rev-vdW-DF2//r²SCAN+rVV10 run on bare Cu(111), reaction C3H7Cl2Si* + H2O → C3H8Cl2Si + OH* at a full inhibitor layer of trichloro(propyl)silane (bound by Si(nPr)Cl3 → SiC3H7Cl2* + Cl*; 2.0 per nm²), 1.48 nm² cell (remark: r2SCAN+rVV10 missed its lab check on layers' densities and losses) finished: apparent barrier (transition state vs. separated reactants) = 0.93 eV, reaction energy before product desorption, relative to the separated reactants = 0.19 eV, reaction energy including product desorption, relative to the separated reactants = 0.86 eV, product desorption energy = 0.67 eV
rev-vdW-DF2//r²SCAN+rVV10 run on pristine W(110), reaction [C4H7O]* + Hf(NEtMe)4 → NEtMe* + [C4H7O]Hf(NEtMe)3* (Hf(NEtMe)4 = tetrakis(ethylmethylamido)hafnium) at a full inhibitor layer of butanal (bound by butanal → C4H7O* + ½ H2; 4.0 per nm²), less one molecule per cell,, 1.48 nm² supercell (remark: not checked against measurements; from a constrained structure, not a true saddle) finished: apparent barrier (transition state vs. separated reactants) = 1.57 eV, activation barrier from the adsorbed state = 2.50 eV
r²SCAN+rVV10 run on pristine Ru(0001), reaction RuCp2 → C10H9Ru* + H* (by C-H scission; RuCp2 = bis(cyclopentadienyl)ruthenium) at a full inhibitor layer of trimethoxy(propyl)silane (bound by Si(nPr)(OMe)3 → SiC6H15O3* + ½ H2; 1.9 per nm²), 1.57 nm² supercell (remark: not checked against measurements; the inhibitors move aside, over an unknown barrier) finished: apparent barrier (transition state vs. separated reactants) = 0.27 eV, activation barrier from the adsorbed state = 1.00 eV, ETS(inhibited) − ETS(uninhibited), each at its best site = 2.35 eV, reaction energy before product desorption, relative to the separated reactants = -0.39 eV
HSE06-D3(BJ)//r²SCAN+rVV10 run on OH-terminated amorphous HfO2 (6.7 OH nm⁻²), reaction O-H* + Hf(NMe2)4 → O-Hf(NMe2)3* + HNMe2 (Hf(NMe2)4 = tetrakis(dimethylamido)hafnium) at a full inhibitor layer of butanethiol (bound by BuSH + OH* → C4H9S* + H2O; 3.3 per nm²), less one molecule per cell,, 1.19 nm² supercell (remark: not checked against measurements; an unconfirmed saddle; one patch of a glass that a learned potential made) finished: apparent barrier (transition state vs. separated reactants) = -1.11 eV, ETS(inhibited) − ETS(uninhibited), each at its best site = 0.95 eV
ωB97M-V//r²SCAN+rVV10 run on OH-terminated amorphous SiO2 (4.1 OH nm⁻²), reaction O-H* + Mo(NtBu)2(NMe2)2 → O-Mo(NtBu)2(NMe2)* + HNMe2 (Mo(NtBu)2(NMe2)2 = bis(tert-butylimido)bis(dimethylamido)molybdenum) at a full inhibitor layer of butylphosphonic acid (bound by BuPO3H2 + OH* → PC4H10O3* + H2O; 3.4 per nm²), 1.45 nm² supercell (remark: not checked against measurements; from a constrained structure, not a true saddle; one patch of a glass that a learned potential made; the slab has a lower form) finished: apparent barrier (transition state vs. separated reactants) = 3.39 eV, activation barrier from the adsorbed state = 4.47 eV
HSE06-D3(BJ)//r²SCAN+rVV10 run on OH-terminated amorphous Al2O3 (7.2 OH nm⁻²), reaction Mo(CO)6 → Mo(CO)5* + CO at a full inhibitor layer of benzenethiol (bound by PhSH + OH* → C6H5S* + H2O; 2.7 per nm²), 1.11 nm² supercell (remark: not checked against measurements; an unconfirmed saddle; one patch of a glass that a learned potential made; the slab has a lower form) finished: apparent barrier (transition state vs. separated reactants) = 1.71 eV, activation barrier from the adsorbed state = 2.68 eV
r²SCAN+rVV10 run on model native oxide of Cu: Cu2O(100), bridging OH coverage 5.6 per nm², reaction Ru(tmm)(CO)3 → Ru(tmm)(CO)2* + CO (Ru(tmm)(CO)3 = tricarbonyl(trimethylenemethane)ruthenium) at a full inhibitor layer of acetylacetone (enol) (bound by Hacac + OH* → C5H7O2* + H2O; 2.8 per nm²), less one molecule per cell,, 1.43 nm² supercell (remark: not checked against measurements; from a constrained structure, not a true saddle) finished: apparent barrier (transition state vs. separated reactants) = 0.83 eV, activation barrier from the adsorbed state = 1.47 eV, ETS(inhibited) − ETS(uninhibited), each at its best site = 0.37 eV
r²SCAN+rVV10 run on pristine (100) surface of TiN, reaction Ru(dmbd)(CO)3 → Ru(CO)3* + dmbd* (Ru(dmbd)(CO)3 = tricarbonyl(2,3-dimethylbutadiene)ruthenium) at a full inhibitor layer of pyridine (bound by pyridine → C5H4N* + ½ H2; 4.5 per nm²), 1.78 nm² supercell (remark: not checked against measurements; from a constrained structure, not a true saddle) finished: apparent barrier (transition state vs. separated reactants) = 5.39 eV, ETS(inhibited) − ETS(uninhibited), each at its best site = 6.45 eV